compound & symmetry & system & functional & remark & result \\
\hline
Fe6SiGe2 & P-62m & - & WC & - & formation energy per atom -0.21 eV per atom \\
TiTaCN & R3m & - & SevenNet-l3i5 (machine-learned potential) & - & formation energy per atom -1.13 eV per atom \\
In$_2$Po$_5$ & No. 12 & two-dimensional structure, 1L & HSE12 & - & computed electronic band gap 1.70 eV \\
Rh2CuAl8 & C2/m & (010) surface, 6.8 Å film & HSE06 & doubtful: it includes the strain energy of another functional's geometry & surface energy per unit area 1.24 J/m2 \\
NbTi$_2$C$_2$N & No. 107 & neutral C$_{\mathrm{i}}$, relative to the pure elements, supercell of 30 atoms & r2SCAN & - & energy of formation 4.92 eV \\
AuNiLa$_2$Mg$_4$ & No. 38 & - & HSE06 & doubtful: it includes the strain energy of another functional's geometry & formation energy per atom -0.40 eV per atom \\
RuCa$_2$H$_6$ & No. 225 & - & HSE12s & - & computed direct band gap 4.167 eV \\
Sr$_2$RbO$_6$I & No. 148 & S$_{\mathrm{I}}$, on 1 of 4 sublattice sites & PBEsol & - & computed largest E$_g$ near the Fermi energy 1.899 eV; computed electronic gap between occupied and empty levels 0.099 eV \\
AlGa$_2$As$_3$ & No. 9 & C$_{\mathrm{As}}$ (site 3 of 3), on 1 of 24 sublattice sites & HSE06 & - & computed largest E$_g$ near the Fermi energy 1.688 eV; computed electronic gap between occupied and empty levels 0.000 eV \\
HfZrSe4I4 & P1 & - & LDA & doubtful: it includes the strain energy of another functional's geometry & formation energy per atom -1.09 eV per atom \\
Pd$_2$PtLi & No. 65 & - & r2SCAN & - & a-axis length 5.466 Å; b-axis length 5.472 Å; cell parameter along the c axis 3.803 Å; density 12.12 g/cm3; ⟨d$_{NN}$⟩ 2.712 Å; Li–neighbour distance averaged over the 12 closest atoms 2.719 Å \\
MgNi3 & C2/m & In substituting for Mg (20-fold site), 1 in 9 & r2SCAN & - & substitution energy 0.35 eV \\
MnTi$_6$P$_2$ (10$\bar{1}$0) & No. 189 & 5.9 Å thick film & HSE06 & - & work function φ 3.70 eV \\
Ni$_2$Ru$_2$Mo & No. 107 & - & r2SCAN+rVV10 & - & formation energy per atom 0.17 eV per atom \\
Sn$_4$Cu$_3$CoAg$_2$Ni$_6$ & No. 8 & - & r2SCAN & doubtful & formation energy per atom 0.05 eV per atom \\
Ni$_4$Pt$_8$VTa$_3$ & No. 23 & - & MACE-MPA-0 (machine-learned potential) & - & cell volume per atom 14.7 Å^3/atom \\
Sr6Ru3O14 & P3 & - & r2SCAN & not the ground state; doubtful: two programs disagree under PBEsol & density of states within about 0.4 eV of the Fermi energy 0.237 states/eV per atom; spin polarisation in the vicinity of the Fermi level -95.33 % \\
Cu$_2$SiSSe$_2$ & No. 36 & - & r2SCAN0 & - & computed electronic band gap 2.94 eV \\
ZnNi$_4$O$_5$ & No. 12 & neutral Zn$_{\mathrm{Ni}}$ (site 1 of 2), 30-site supercell & PBEsol+DMFT & not the ground state & largest lasting magnetic moment of any d shell in the paramagnetic regime 1.887 μ_B; highest instantaneous on-site magnetic moment of the d electrons 1.915 μ_B \\
RbMoTeO6 & P312 & - & PBEsol & - & cell volume per atom 16.9 Å^3/atom \\
InTl$_4$Br$_5$ (100) & No. 87 & 15.5 Å thick film & HSE06 & - & ⟨d$_{NN}$⟩ 3.205 Å; film thickness (nucleus to nucleus) 14.55 Å; minimum nearest-neighbour distance 3.086 Å \\
NiHfGe (100) & No. 62 & 12.9 Å thick film & HSE06 & - & density of states within about 0.2 eV of the Fermi energy 0.212 states/eV per atom \\
In$_2$Al$_3$As$_2$Sb$_3$ & No. 8 & - & r2SCAN+rVV10 & doubtful: it includes the strain energy of another functional's geometry & formation energy per atom -0.31 eV per atom \\
PdScSi & No. 157 & - & r2SCAN & - & density of states within about 0.4 eV of the Fermi energy 0.492 states/eV per atom \\